With optB88-vdW//rev-vdW-DF2, we obtain for the reaction hfac* + O* → CF3C(O)CC(CF3)O* + OH* on Rh(111) (hfac: hexafluoroacetylacetonate) (remark: not checked against measurements) a reaction energy (each species adsorbed separately) of 0.48 eV.